Computed values

| Formula | System | Functional | Remark | Result |
|---|---|---|---|---|
| amorphous Si3N4 with 4.3 NH2 and 4.3 NH per nm² | reaction [C5H7O2]* + HfCpCl3 → Cl* + [C5H7O2]Hf(C5H5)Cl2 (HfCpCl3 = trichloro(cyclopentadienyl)hafnium) at a full inhibitor layer of acetylacetone (enol) (bound by Hacac + NH2* → C5H7O2* + NH3; 3.4 per nm²), 1.16 nm² cell | rev-vdW-DF2//r²SCAN+rVV10 | not checked against measurements; from a constrained structure, not a true saddle; its edge-sharing tetrahedra may be unusually reactive; one patch of a glass that a learned potential made; the slab has a lower form | transition-state energy referenced to the reactants at infinite separation 3.36 eV; barrier height measured from the adsorbed state 4.36 eV |
| amorphous SiO2 with 4.1 OH per 100 Å² of surface | reaction Mo(CO)6 → Mo(CO)5* + CO at a full inhibitor layer of 1,2,4-triazole (bound by triazole + OH* → C2H2N3* + H2O; 3.4 per nm²), less one molecule per cell,, surface cell area 1.45 nm² | r²SCAN+rVV10 | not checked against measurements; one patch of a glass that a learned potential made; the slab has a lower form | transition-state energy referenced to the reactants at infinite separation 1.08 eV; barrier height measured from the adsorbed state 1.77 eV; ETS(inhibited) − ETS(uninhibited), each at its best site 0.71 eV; ΔE_rxn (separated reactants → adsorbed products) 0.67 eV; overall energy change of reaction from isolated reactants to isolated products 0.99 eV |
| vitreous HfO2 | reaction Hf-O + H2 → Hf-H + H-O of one molecule with one Hf-O bond, scission of one 1.91 Å bond chosen for its low-energy product, with 6 O around the attacked hafnium and 2 Hf subtending 140° at the leaving oxygen | PBE0-D3(BJ) on r²SCAN+rVV10 geometries | barely checked against measurements; a learned potential made the glass; other bonds change too; probably about 0.2 eV too low, to judge by coupled cluster on molecules; the search is unsure in glasses with a metal; the attacked bond doesn't fully break | TS energy (relative to the isolated molecule and bare glass) 1.65 eV |
| amorphous Al2O3 with 7.2 OH per 100 Å² of surface | reaction Mo(CO)6 → Mo(CO)5* + CO at a full inhibitor layer of butyl(dimethylamino)dimethylsilane (bound by SiMe2(nBu)(NMe2) + H* → SiC6H15* + C2H7N; 2.7 per nm²), surface cell area 1.11 nm² | HSE06-D3(BJ)//r²SCAN+rVV10 | not checked against measurements; from a constrained structure, not a true saddle; one patch of a glass that a learned potential made; the slab has a lower form | transition-state energy referenced to the reactants at infinite separation 5.59 eV; barrier height measured from the adsorbed state 6.08 eV |
| clean ruthenium (0001) surface | reaction HfCl4 → HfCl3* + Cl* at a full inhibitor layer of ethanol (bound by EtOH → C2H5O* + ½ H2; 5.7 per nm²), less one molecule per cell,, surface cell area 1.57 nm² | rev-vdW-DF2//r²SCAN+rVV10 | not checked against measurements; a higher saddle may lie on the way; an unconfirmed saddle; the inhibitors move aside, over an unknown barrier | transition-state energy referenced to the reactants at infinite separation -2.28 eV; ETS(inhibited) − ETS(uninhibited), each at its best site 0.05 eV |
| bare W(110) | reaction AlEt3 → AlEt2* + Et* (AlEt3 = triethylaluminium), 1.13 nm² cell | rev-vdW-DF2//r²SCAN+rVV10 | r2SCAN+rVV10 missed its lab check on barriers; a lower path may exist; the saddle may be that of another motion | transition-state energy referenced to the reactants at infinite separation -2.26 eV; largest step barrier relative to a minimum on the path 0.12 eV |